Calculated properties

Task: estimate the r2SCAN on HSE06 geometries result for C substituting for N adjacent to a missing N atom in beta-Si$_3$N$_4$ (charge +1, spin 1/2, on the N site with 3 Si at a mean 1.74 Å and the N site with 3 Si at a mean 1.74 Å, about C1 symmetry, nucleus: C with 3 Si at 1.82 to 1.85 Å, part of the defect and with the most spin) (remark: this charge is never the stable one).
Answer: net unpaired spin inside the atomic Voronoi polyhedron 0.771 electrons

Task: estimate the r2SCAN on HSE06 geometries result for Al substituting for Si adjacent to a missing N atom in orthorhombic Si$_2$N$_2$O (Cmc2$_1$) (charge -1, spin 1/2, about C1 symmetry, nucleus: Si with 1 O at 1.63 Å and 3 N at 1.70 to 1.72 Å, 5.81 Å from the atom with the most spin).
Answer: net unpaired spin inside the atomic Voronoi polyhedron 0.011 electrons